Simulation summary

- Bi at the Σ5 (210)/[001] symmetric tilt GB in body-centred cubic Mo, site of lowest segregation energy, one solute atom per 0.89 nm²: DFT (r2SCAN) shortest Bi-Mo distance from the solute 2.90 angstrom, Bader partial charge of the Bi impurity atom -0.36 e, Voronoi cell volume of the Bi solute 19.8 Å^3